Simulation summary

crystal	space group	theory	maximum local spin moment [μ_B]
H<sub>6</sub>VO<sub>3</sub>F<sub>3</sub>	#160	AM05	1.503